According to ωB97M-V//ωB97X-D3(BJ), gaseous RuF5⁺ (cation of: ruthenium pentafluoride) has a ground-state spin multiplicity of 3.
According to ωB97M-V//PBE0-D3(BJ), gaseous GeEt has a ground-state spin multiplicity of 2.
According to ωB97M-V//ωB97X-D3(BJ), gaseous NiBr(NH2)⁺ (cation of: amidobromonickel) (remark: a ground state's spin is unsure; spin-contaminated) has a ground-state spin multiplicity of 2.
At the ωB97M-V//ωB97X-D3(BJ) level, gaseous WCl2(OH)⁺ (cation of: dichloro(hydroxo)tungsten) (remark: a ground state's spin is unsure) shows a ground-state spin multiplicity of 3.
According to ωB97M-V//ωB97X-D3(BJ), gaseous RhOI⁻ (anion of: iodooxorhodium) has a ground-state spin multiplicity of 4.
At the ωB97M-V//ωB97X-D3(BJ) level, gaseous ReCl3⁻ (anion of: rhenium trichloride) (remark: a ground state's spin is unsure; the ion may have a lower form) shows a ground-state spin multiplicity of 6.
At the ωB97M-V//ωB97X-D3(BJ) level, gaseous SnHBr (name: bromohydridotin) shows a ground-state spin multiplicity of 1.
At the ωB97M-V//ωB97X-D3(BJ) level, gaseous Mn(EtCp) (name: (ethylcyclopentadienyl)manganese) shows a ground-state spin multiplicity of 7.
According to ωB97M-V//ωB97X-D3(BJ), gaseous PS2⁻ (anion of: phosphorus disulfide) has a ground-state spin multiplicity of 1.
At the ωB97M-V//ωB97X-D3(BJ) level, gaseous Ir(allyl)(CO)⁻ (anion of: (allyl)(carbonyl)iridium) shows a ground-state spin multiplicity of 2.
According to ωB97M-V//ωB97X-D3(BJ), gaseous BH(PH3)⁻ (anion of: hydrido(phosphine)boron) has a ground-state spin multiplicity of 2.
At the ωB97M-V//ωB97X-D3(BJ) level, gaseous IrHCl3⁻ (anion of: trichlorohydridoiridium) shows a ground-state spin multiplicity of 1.